{"compound": "methylated amorphous SiO2 (a model of SiOCH), with 2.8 Si-CH3 and 1.4 OH per nm²", "system": "reaction O-H* + SiH2(NEt2)2 → O-SiH(NEt2)2* + H2 (SiH2(NEt2)2 = bis(diethylamino)silane), 1.45 nm² cell", "method": "rev-vdW-DF2//r²SCAN+rVV10", "remark": "r2SCAN+rVV10 missed its lab check on barriers; one patch of a glass that a learned potential made; the slab may have a lower form", "reaction barrier from the adsorbed state [eV]": 1.57, "energy of the transition state with respect to the separated reactants [eV]": 0.61}
{"compound": "F-terminated Si(111) with one F per top-layer Si atom", "system": "etch step (*Si)3Si• + HCl(g) → (*Si)3SiCl + H(g) (the dangling bond taking Cl from HCl), periodic surface cell, 1.15 nm² in area", "method": "HSE06-D3(BJ)//r²SCAN+rVV10 with a ωB97M-V cluster correction", "remark": "r2SCAN+rVV10 missed its lab check on barriers; semilocal DFT tends to lower or remove radicals' barriers", "energy barrier from the adsorbed state [eV]": 1.08, "ETS − E_separated reactants [eV]": 0.83, "reverse barrier from the adsorbed products [eV]": 0.49}